## monoclinic HfO2 in P2_1/c, C interstitial (C_{i}), charge +4, atom: Hf with 7 O at 2.06 to 2.27 Å and 1 C at 2.66 Å, 2.7 Å from the defect
r2SCAN ΔSCF results
remark: such values missed their lab check, which had only other elements; the frozen core may make Hf's shifts 10 to 20% too large
core-level Hf 4f binding-energy shift (relative to the perfect crystal): 1.10 eV
initial-state part of the Hf 4f shift (relative to the perfect crystal): 1.09 eV
final-state (screening) part of the Hf 4f shift (relative to the perfect crystal): 0.01 eV

## m-HfO2(001) on a-SiO2, added Hf atom (bonded to 6 O at 1.92 to 2.23 Å; 1.1 Å into the amorphous SiO2 from the interface) at interstitial Hf (charge -2; 1.1 Å into the amorphous SiO2 from the interface) in a stack
r2SCAN ΔSCF on HSE06 geometries results
remark: atoms' shifts narrowly missed their lab check; one small model of the interface; includes a wider rearrangement of the stack; atoms move off their sites; the frozen core made Hf's shifts 21% too large in test molecules; includes this model's interface dipole
core-level Hf 4f binding-energy shift (relative to the mean line inside the monoclinic HfO2 without the defect): -1.46 eV